Calculated properties

formula  symmetry  case  theory  remark  result
an extra Nb atom in amorphous Si3N4  -  charge 0, mean over cells  HSE06 on r2SCAN geometries  not checked against measurements; a learned potential made the glass; an electronic state is unsure; the guest binds to a flaw of the glass in some cells; a lower path may be missing  migration barrier over 10 Å from the lowest-energy site 4.87 eV
amorphous InGaZnO4 (cooled at 270 K/ps)  -  H atom (neighbours Zn at 1.55 Å (which has 2 O), Zn at 1.88 Å (4 O); nearest O at 2.43 and 2.64 Å) at an O vacancy with one H 2.1 Å away (charge -1; as H on metal; the missing O was bonded to 1 Ga and 3 Zn; the metals nearest to the vacant site are Ga at 1.7 Å, Zn at 1.8 Å, Zn at 2.0 Å, Zn at 2.6 Å and Zn at 2.7 Å)  HSE06 on r2SCAN geometries  such values missed their lab check, which had only other elements; a learned potential made the glass; it may ionize in a larger cell; metals trap two of the electrons, and in HSE06 such forms are almost never as stable as charge +1; includes a lasting rearrangement of the glass  ²H quadrupole coupling constant C_Q 0.095 MHz; EFG asymmetry parameter η 0.02
amorphous In-Ga mixed oxide with a molar In-to-Ga ratio of 3:1  -  O atom (bonded to 4 In at 2.14 to 2.27 Å), pristine structure from quench run 6  DFT-r2SCAN  such values missed their lab check; a learned potential made the glass  ¹⁷O C_Q -1.97 MHz; EFG asymmetry parameter η 0.88
amorphous SiO2 on amorphous InGaZnO4 (model 2)  -  O vacancy with added 2 H (charge +4; 0.2 Å into the amorphous SiO2 from the interface; nearest its centre are H at 0.9 Å, O at 1.7 Å and O at 1.8 Å) in a stack  PBEsol on HSE06 geometries  atoms' shifts narrowly missed their lab check; one small model of the interface; atoms move off their sites; the passivant doesn't stay bonded at the defect  defect-induced O 1s BE shift in the initial-state approximation (one atom, 5.0 Å from the defect center) 2.04 eV; defect-induced Si 2p BE shift in the initial-state approximation (one atom, 5.2 Å from the defect center) 3.21 eV
amorphous indium gallium zinc oxide with an atomic ratio of In:Ga:Zn = 1:3:6  -  O atom (bonded to 1 Ga and 3 Zn; 3.25 Å from the defect) at interstitial H (charge -1; as H on metal; nearest metals Zn at 1.7 Å, Zn at 1.7 Å, Zn at 3.1 Å, Zn at 3.1 Å and Zn at 3.3 Å)  LAK on r2SCAN geometries  such values missed their lab check; a learned potential made the glass; usually not the lowest form at this charge  ¹⁷O C_Q 3.06 MHz
H2O2* → 2 OH* on PF3-precovered Mo(110) (3.6 PF3/nm²)  -  1.12 nm² of surface per periodic cell  harmonic transition-state theory on optB88-vdW//rev-vdW-DF2  the same calculation in rev-vdW-DF2 missed its lab check on clean surfaces' barriers; a lower path, on which other bonds change too, may exist; no saddle, as the path falls straight to the products; may be too fast, as any rise to the separated fragments isn't counted; a reactant or product has no intact minimum  log10 of the backward rate constant in site⁻¹ s⁻¹ at 300 °C and unit coverages -34.9
gaseous GeF(OH)  -  name: fluoro(hydroxo)germanium  binary-encounter-Bethe (BEB) theory on Hartree-Fock orbitals with an ωB97M-V threshold  this method missed its lab check  maximum total electron ionization cross section σ_max 5.51 Å²
Al2O3 (amorphous, 7.2 surface F per nm²)  -  F atom (bonded to 2 Al of the surface; F-surface Al 1.75 to 1.78 Å) of reacted F2 (split into 2 × F (on Al)), adsorbed at an areal density of 0.90/nm²  PBEsol ΔSCF on r2SCAN+rVV10 geometries  not checked against measurements; one small patch, and a learned potential made the glass; the surface is metastable, as it has a lower form; other products may be lower  F 1s core-level shift (CLS) from F bonded to F in the free F2 molecule -1.98 eV
bare GaSb(110) surface  -  reaction Ga(CH3)3(g) → Ga(CH3)2* + CH3* (dissociative adsorption; Ga(CH3)2 goes to the Sb atom and CH3 to the Ga atom) at two bonded surface atoms (bare Ga and bare Sb), cell cross-section 1.58 nm² parallel to the surface  transition-state theory on ωB97M-V//r2SCAN+rVV10  r2SCAN+rVV10 missed its lab check on barriers  base-10 logarithm of the per-site rate (s⁻¹, per free site) of barrier crossing from the gas at 1 Torr and 400 °C 3.6; base-10 logarithm of the per-site rate (s⁻¹, per free site) of barrier crossing from the gas at 1 Torr and 550 °C 2.8; base-10 logarithm of the per-site rate (s⁻¹, per free site) of barrier crossing from the gas at 1 Torr and 700 °C 2.3; log10 of the rate constant in s⁻¹ from the adsorbed state at 400 °C 10.5; log10 of the rate constant in s⁻¹ from the adsorbed state at 550 °C 10.7; log10 of the rate constant in s⁻¹ from the adsorbed state at 700 °C 10.9
Cu(111) substrate under thermal ALD of Cu (Cu(hfac)(cod) dose, then CH3CH(CH3)OH)  -  doses: 10 Pa for 2 s then 100 Pa for 10 s, with 5 s purges, cod: 1,5-cyclooctadiene, hfac: hexafluoroacetylacetonate  a mean-field microkinetic model on optB88-vdW//rev-vdW-DF2 (worse than guessing on published processes)  this model missed its lab check; the precursor already loosens a ligand as it lands; the model has no sink for the precursor's carbon, so any that stays limits growth; no growth of Cu, with solid C favoured; that may be false, as this functional puts deposition too far uphill  net growth per cycle (GPC) of Cu at 300 °C 0.013 atoms/nm²; net growth per cycle (GPC) of Cu at 400 °C 0.00 atoms/nm²
gallium vacancy near the heterointerface of pseudomorphic Al0.25Ga0.75N grown on GaN(0001)  -  1.0 Å into the Al0.25Ga0.75N from interface 2, the N face, (000-1), of GaN against Al0.25Ga0.75N, at a site bonded to 4 N, Fermi level at the VBM of GaN, against α-Ga  DFT-r2SCAN  one site in one model; a broken-symmetry spin state; not checked against measurements  ΔHf (q = +1) 7.47 eV
zincblende ZnSe  -  B substitutional on Se (B_Se), q = -1, 2 unpaired spins, without phonon-carrier scattering  HSE06 (partly with r2SCAN force constants) + T-matrix and Boltzmann transport  the same calculation in r2SCAN missed its lab check on dopants that give free carriers; the defect's scattering is probably a little low; leaves out scattering by the defect's spin or reorientation; from a small supercell, whose images affect the defect strongly  κL at 300 K with 1 × 10¹⁷ defects/cm³ 17.5 W/mK; lattice thermal conductivity κL (300 K, 1e18 defects/cm³) 17.5 W/mK; 300 K lattice thermal conductivity at a defect density of 1E19 cm-3 16.9 W/mK; kph (300 K, defect conc. 1e20 cm⁻³) 13.4 W/mK; lattice part of the thermal conductivity at 300 K with 1 × 10²¹ defects per cm³ 6.87 W/mK
B-Nb2O5  C2/c  Ir on Nb's site  DFT-r2SCAN  -  QTAIM charge of the Ir atom with the defect in the -2 charge state 1.73 e
a shorted capacitor of polar (Pca21) HfO2 (111) between Ru(0001) electrodes  -  6 cation planes thick, hcp Ru strained to fit the film, abrupt single-domain model, polarization counted from cubic fluorite, with 1 O removed for each outermost cation at its top interface, polarized toward the top interface  PBEsol on r2SCAN+rVV10 geometries  not checked against measurements; includes any change in the interface's reconstruction  uncorrected energy cost of removing oxygen from the stoichiometric interface, with O2 at 0 K as reference 4.09 eV per O removed
F at the coincidence boundary between Ru (0001) and trigonal α-quartz SiO2 (0001) terminated by O  -  most stable solute position, Γ = 1/0.82 atoms/nm², 13:4 interface supercell, twisted by 13.9°, SiO2 lattice strained -0.9% and -0.9%  DFT-r2SCAN  an idealized interface, with no sites tried inside the SiO2; a lower, rearranged form isn't counted  distance between the fluorine solute and its closest ruthenium neighbor 2.08 Å; distance between the fluorine solute and its closest oxygen neighbor 2.41 Å; Q_Bader(F solute) -0.65 e; Voronoi volume VV of solute F 14.4 Å³
hydroxylated monoclinic HfO2(001), with 7.6 bridging OH per nm², then modified (added HCl: 5.7 per nm²)  -  recoil ejection of H2O from the surface, kick along the outward normal to the group H2O as a whole, which has 1 O-Hf bond to the surface and whose O lies 1.14 Å below the highest atom, 1.06 nm² cell at 0 K, one trajectory after a recoil of 1.915 eV  r2SCAN molecular dynamics  may be off, as the trajectory didn't conserve energy well  maximum attractive force on the departing H2O 1.24 eV/Å; height gain of the H2O at peak restoring force 0.57 Å; polar angle of the H2O flight direction upon escape from the surface 29 degrees; in-plane translational energy of H2O on leaving the surface 0.09 eV; kinetic energy of the H2O group about its centre of mass as it comes free 0.00 eV; slab kinetic energy at the moment of H2O escape 0.28 eV
ceria (CeO2)  Fm-3m  C on O's site  DFT-r2SCAN  this charge state isn't settled  minimum C–O interatomic distance in charge state +6 1.29 Å; carbon displacement from the lattice site in the +6 charge state 1.37 Å; minimum C–O interatomic distance in charge state +4 1.30 Å; carbon displacement from the lattice site in the +4 charge state 0.90 Å; minimum C–O interatomic distance in charge state +1 1.29 Å; carbon displacement from the lattice site in the +1 charge state 0.48 Å
atomic I adsorbed on Ru(0001) precovered with 0.6 cymene per nm²  -  1.59 nm² cell, cymene: p-cymene  rev-vdW-DF2  -  d_min(I–Ru), adsorbate I to surface Ru 2.73 Å
reaction HI* → H* + I* on Ni-terminated δ-Ni2Si(100) (axes b < a < c) precovered with 6.7 I per nm²  -  1.05 nm² of surface per periodic cell  rev-vdW-DF2  this method missed its lab check on clean surfaces' barriers; the barrier may be too high, as the path starts above the reactants' lowest state; any barrier to entering the layer is left out; the saddle is mainly another motion than the bond's breaking  energy of the activated complex relative to the reactant in the gas phase -0.31 eV
amorphous In-Ga mixed oxide with a molar In-to-Ga ratio of 1:2  -  Ga atom (neighbours O at 1.81, 1.84, 1.86 and 1.90 Å; nearest metal Ga at 2.70 Å; 3.43 Å from the defect) at an O vacancy (charge +2; the missing O was bonded to 1 In and 2 Ga; nearest metals Ga at 2.1 Å, In at 2.1 Å, Ga at 2.2 Å, Ga at 2.6 Å and Ga at 3.4 Å)  DFT-r2SCAN  not checked against measurements; a learned potential made the glass; without the cell's charged background, about 0.2 eV higher per unit of positive charge; with the core hole its sign may differ  Ga 1s binding energy shift in the initial-state approximation, relative to the Ga mean in the pristine film 0.38 eV; initial-state ΔBE(Ga 1s) vs. the same atom without the defect 0.35 eV
isolated slab with 6 metal-atom layers built from bulk ferroelectric Pca21 ZrO2 in the (001) orientation  -  bulk polarization along c, 1×2 supercell (53 Å²) containing 1 Zn in place of Zr in the central layers and 1 O vacancy, with 2 OH⁻ bound to the positive termination and as many H⁺ to the negative  r2SCAN+rVV10  not checked against measurements; the doped film is only metastable; sensitive to the arrangement of H; the k-mesh can miss a band edge  ionization energy I at the face with positive polarization charge 6.51 eV; IP on the negative side of the polarization 7.12 eV; electron affinity χ of the positively poled surface 2.57 eV; χ (P⁻ surface) 3.19 eV; calculated electronic band gap (counting any surface states) 3.94 eV
wurtzite (B4) ZnO with a bare (10-10) surface  -  F atom (bonded to Zn of the surface) of reacted NF3 (split into FN (on O) and 2 × F (on Zn)), adsorbed at an areal density of 0.75/nm²  r2SCAN on r2SCAN+rVV10 geometries  other products may be lower; less sure, as electrons probably drifted into a level that the hole pulls down  final-state Bader charge of F, including the core-hole charge 0.01 e; increase in the adsorbate's Bader electron population with the core hole (an overestimate of the charge transfer) 0.31
amorphous Ga-Zn mixed oxide with a molar Ga-to-Zn ratio of 2:1  -  O atom (bonded to 1 Ga and 2 Zn; 2.97 Å from the defect) at interstitial H (charge +1; as a hydroxyl; nearest metals Ga at 2.4 Å, Zn at 2.5 Å, Zn at 2.6 Å, Ga at 2.8 Å and Ga at 3.1 Å)  DFT-r2SCAN  not checked against measurements; a learned potential made the glass; without the cell's charged background, about 0.2 eV higher per unit of positive charge; with the core hole its sign may differ  O 1s binding energy shift in the initial-state approximation, relative to the O mean in the pristine film -0.13 eV; initial-state ΔBE(O 1s) vs. the same atom without the defect 0.29 eV
a Si vacancy near the interface of SiO2 on the polar faces of 4H-SiC (model 3)  -  0.6 Å into the 4H-SiC from interface 1, the Si face, (0001), of 4H-SiC against SiO2, at a site bonded to 3 C + 1 O, Fermi level at the VBM of 4H-SiC, against Si  HISS  one site in one model; includes a wider rearrangement of the stack; not checked against measurements  ΔHf (q = -2) 12.81 eV; ΔHf (q = -3) 16.23 eV; ΔHf (q = -4) 20.34 eV